Simulation summary

Formula & Case & Theory & Remark & Result \\
\hline
clean (110) facet of Mo & reaction MoF6 → MoF4* + F* + F* at a full inhibitor layer of pyridine (bound by pyridine → C5H4N* + ½ H2; 4.6 per nm²), lateral cell area: 1.54 nm² & optB88-vdW//r2SCAN+rVV10 & not checked against measurements; the inhibitors move aside, over an unknown barrier; the top may be a constrained point on the way into the layer & transition-state energy (relative to the separated reactants) -1.39 eV \\
amorphous SiO$_{2}$ dried to 1.4 free OH per nm², with strained Si atoms exposed & reaction [C6H5N]H* + Ru(EtCp)2 → [C6H5N]Ru(EtCp)* + EtCpH (Ru(EtCp)2 = bis(ethylcyclopentadienyl)ruthenium) at a full inhibitor layer of aniline (bound by aniline → C6H6N* + H*; 1.4 per nm²), less one molecule per cell,, lateral cell area: 1.45 nm² & ωB97M-V//r2SCAN+rVV10 & not checked against measurements; one patch of a glass that a learned potential made; the slab has a lower form & transition-state energy (relative to the separated reactants) 2.09 eV; reaction energy (from the separated reactants to the adsorbed products) 0.95 eV; reaction energy (from the separated reactants to the separated products) 2.20 eV \\
O-MoO$_{2}$Br*-bearing amorphous WO$_{3}$ surface (4.1 OH per nm², representing native WOx) formed by O-H* + MoO$_{2}$Br$_{2}$ → O-MoO$_{2}$Br* + HBr & reaction MoO2Br* + H2 → MoHOBr(OH)*, 1.46 nm² slab cell, gas phase at 10 Pa & transition-state theory on HSE06-D3(BJ)//r2SCAN+rVV10 & not checked against measurements; one patch of a glass that a learned potential made; with estimated vibrations & log10 of the rate constant of the reaction from the adsorbed state in s⁻¹ (250 °C) -3.2 \\
a-Si$_{3}$N$_{4}$ with 4.3 NH$_{2}$/nm² and 4.3 NH/nm² & H2O adsorbed on a full inhibitor layer of 2,2,6,6-tetramethyl-3,5-heptanedione (enol) (bound by Hthd + NH2* → C11H19O2* + NH3; 1.7 per nm²), 1.16 nm² slab cell, gas phase at 10 Pa & transition-state theory on ωB97M-V//r2SCAN+rVV10 & r2SCAN+rVV10 missed its lab check on layers' densities and losses; one patch of a glass that a learned potential made; the slab has a lower form & log10 of the equilibrium fractional coverage by the intact molecule, ignoring reactions (250 °C) -9.5 \\